When BaMgPO4F [C2/c] is calculated with PBEsol, the electron effective mass m* is 0.45 m₀.

When Na2MgZnB2N4 [C222] is calculated with TM, the electron effective mass m* is 0.44 m₀.

When SrSbPO6 [P312] is calculated with r2SCAN, the electron effective mass m* is 0.47 m₀.

When LuGaSe2 [R-3m] is calculated with TASK, the electron effective mass m* is 0.61 m₀.

We ran LDA on BeAg2SnTe4 [I-4] (remark: doubtful: the gap is so narrow that the bands may be inverted) and found that its electron effective mass m* is 0.04 m₀.

We ran SCAN+rVV10 on InGaAl2As2Sb2 [P2] (remark: doubtful) and found that its electron effective mass m* is 0.14 m₀.

We ran TASK on Cd4PbSTe4 [R3m] and found that its electron effective mass m* is 0.32 m₀.

When AuSbS2 [Pm] is calculated with rev-vdW-DF2, the electron effective mass m* is 0.28 m₀.

We ran r2SCAN on YSc4InN6 [P3m1] and found that its electron effective mass m* is 0.39 m₀.

When MgCdSi2Sb4 [I-4] is calculated with PBEsol+D3(BJ), the electron effective mass m* is 0.17 m₀.

We ran HSE06 on AgInSnO4 [I-4] and found that its electron effective mass m* is 0.31 m₀.

We ran r2SCAN on Sc2SSeH2 [P-3m1] and found that its electron effective mass m* is 0.32 m₀.

When Ag2GeMoN4 [I-4] is calculated with PBEsol (remark: doubtful: the gap is so narrow that the bands may be inverted), the electron effective mass m* is 0.67 m₀.

When As4Se3SBr4 [Cm] is calculated with r2SCAN+D3(BJ), the electron effective mass m* is 0.47 m₀.

When CuGa3P2Se2 [P-4m2] is calculated with HLE17, the electron effective mass m* is 0.12 m₀.

When half-Heusler HfCoBi is calculated with LDA, the electron effective mass m* is 1.41 m₀.